Simulation summary

When GaN(0001) with OH on three of every four top Ga atoms and H2O on the fourth, with adsorbed WCl5 (intact molecule, surface coverage 0.95 nm^-2) is calculated with r2SCAN+rVV10 (remark: the slab has an unscreened polarization field; the surface is metastable, as it has a lower form; at best metastable, as a reacted form is lower in r2SCAN+rVV10; a bond of the surface opens), the d_min(W_ads-O_surf) is 1.84 Å, the minimum H-bond length, surface O-H···Cl (H···acceptor distance) is 1.94 Å and the largest W-Cl bond length change upon adsorption is 0.231 Å.
We ran r2SCAN+rVV10 on WF6 on hydroxylated MgO(111) (13.1 μ-OH per nm²) (intact molecule, surface coverage 1.09 nm^-2) (remark: at best metastable, as a reacted form is lower in r2SCAN+rVV10; a bond of the surface opens) and found that its d_min(W_ads-O_surf) is 1.84 Å, its minimum H-bond length, surface O-H···F (H···acceptor distance) is 1.44 Å and its largest W-F bond length change upon adsorption is 0.174 Å.